DFT results

Crystal, Symmetry, Theory, "Smallest vertical gap relative to the band gap Eg, both from DD-r2SCANH [eV]"
SrMg(CO3)2, R-3, DD-r2SCANH with spin-orbit coupling, 0.24
BKO₂, #167, DD-r2SCANH, 0.00
F₂O₄PbTh₂, #164, DD-r2SCANH with spin-orbit coupling, 0.11
NaNO2, Imm2, DD-r2SCANH, 0.20